{"formula": "triclinic HgI2Cl", "sg": "P1, #1", "xc": "DFT-LDA", "remark": "doubtful: it includes the strain energy of another functional's geometry", "heat of formation [eV atom⁻¹]": -0.57}
{"formula": "tetragonal HfTaAl2", "sg": "P4/mmm, #123", "xc": "r²SCAN", "heat of formation [eV atom⁻¹]": -0.32}
{"formula": "tetragonal CuAl4Si", "sg": "I41/amd, #141", "xc": "r²SCAN", "heat of formation [eV atom⁻¹]": -0.04}
{"formula": "orthorhombic Ag2CdGeS2Te2", "sg": "Fmm2, #42", "xc": "LAK", "remark": "doubtful: it includes the strain energy of another functional's geometry", "heat of formation [eV atom⁻¹]": -0.35}
{"formula": "tetragonal BaAl2S4", "sg": "I422, #97", "xc": "WC", "heat of formation [eV atom⁻¹]": -1.51}
{"formula": "tetragonal CaZnGa3", "sg": "I-4m2, #119", "xc": "DFT-LDA", "heat of formation [eV atom⁻¹]": -0.43}
{"formula": "tetragonal CaPtSi3", "sg": "I4mm, #107", "xc": "optB86b-vdW", "heat of formation [eV atom⁻¹]": -0.66}
{"formula": "rhombohedral ordered In0.25Ga0.75N", "sg": "R3m, #160", "xc": "GGA-PBEsol", "heat of formation [eV atom⁻¹]": -0.38}
{"formula": "trigonal Ti3Nb3C4Si2", "sg": "P3m1, #156", "xc": "vdW-DF-cx", "remark": "doubtful: it includes the strain energy of another functional's geometry", "heat of formation [eV atom⁻¹]": -0.84}
{"formula": "PtCuGa4", "sg": "P4/mmm", "xc": "vdW-DF-cx", "remark": "doubtful: it includes the strain energy of another functional's geometry", "heat of formation [eV atom⁻¹]": -0.32}
{"formula": "monoclinic Rb2ThAu2S4", "sg": "C2/m, #12", "xc": "r²SCAN", "heat of formation [eV atom⁻¹]": -1.28}
{"formula": "ScAg2In", "sg": "Fm-3m", "xc": "PET-OMAD-S (machine-learned potential)", "heat of formation [eV atom⁻¹]": -0.36}
{"formula": "hexagonal V4GaSnC2", "sg": "P-6m2, #187", "xc": "DFT-LDA", "heat of formation [eV atom⁻¹]": -0.50}
{"formula": "orthorhombic ordered ZnS0.5Se0.25Te0.25", "sg": "Amm2, #38", "xc": "GGA-PBEsol", "heat of formation [eV atom⁻¹]": -0.64}
{"formula": "rhombohedral V3IrGeSi3", "sg": "R3, #146", "xc": "GGA-PBEsol", "heat of formation [eV atom⁻¹]": -0.52}
{"formula": "triclinic ordered HfSe2Br0.5Cl1.5", "sg": "P1, #1", "xc": "PET-OMAD-S+D3(BJ) (machine-learned potential)", "heat of formation [eV atom⁻¹]": -1.32}
{"formula": "orthorhombic La6Al3ZnCd2", "sg": "Cmmm, #65", "xc": "GGA-PBEsol", "heat of formation [eV atom⁻¹]": -0.32}
{"formula": "trigonal Ga3PSb2", "sg": "P3m1, #156", "xc": "DFT-LDA", "heat of formation [eV atom⁻¹]": -0.14}
{"formula": "tetragonal MoPt3Zn2", "sg": "P4/mmm, #123", "xc": "GGA-PBEsol", "heat of formation [eV atom⁻¹]": -0.49}
{"formula": "Li2NbAsO6", "sg": "R-3", "xc": "SevenNet-0 (machine-learned potential)", "heat of formation [eV atom⁻¹]": -1.98}
{"formula": "monoclinic GaIBr", "sg": "C2/m, #12", "xc": "rVV10", "heat of formation [eV atom⁻¹]": -0.86}
{"formula": "orthorhombic In3BSbAs3", "sg": "Amm2, #38", "xc": "DFT-LDA", "heat of formation [eV atom⁻¹]": 0.05}
{"formula": "trigonal CsGeSb", "sg": "P3m1, #156", "xc": "BEEF-vdW", "heat of formation [eV atom⁻¹]": -0.27}
{"formula": "rhombohedral SrPdNiZn", "sg": "R3m, #160", "xc": "DFT-LDA", "remark": "doubtful: it includes the strain energy of another functional's geometry", "heat of formation [eV atom⁻¹]": -0.29}
{"formula": "HfTi2GeC4", "sg": "P3m1", "xc": "GGA-PBEsol", "heat of formation [eV atom⁻¹]": -0.03}
{"formula": "tetragonal TiTa3Nb4", "sg": "P4/mmm, #123", "xc": "DFT-LDA", "remark": "doubtful: it includes the strain energy of another functional's geometry", "heat of formation [eV atom⁻¹]": 0.02}
{"formula": "CdZn4STe4", "sg": "Imm2", "xc": "HSE", "heat of formation [eV atom⁻¹]": -0.66}
{"formula": "orthorhombic ordered Ga0.8Al0.2Sb", "sg": "Imm2, #44", "xc": "r²SCAN-L", "heat of formation [eV atom⁻¹]": -0.23}
{"formula": "rhombohedral RbAlC2O6", "sg": "R-3, #148", "xc": "r²SCAN-L", "heat of formation [eV atom⁻¹]": -2.02}
{"formula": "orthorhombic LaAuZn2Sn", "sg": "Imm2, #44", "xc": "PET-OMat-S (machine-learned potential)", "heat of formation [eV atom⁻¹]": -0.53}
{"formula": "HfZr2Ti3Nb3Pd3", "sg": "Cmm2", "xc": "r²SCAN", "heat of formation [eV atom⁻¹]": -0.33}
{"formula": "Hf2CrN3", "sg": "Immm", "xc": "HSE", "heat of formation [eV atom⁻¹]": -1.39}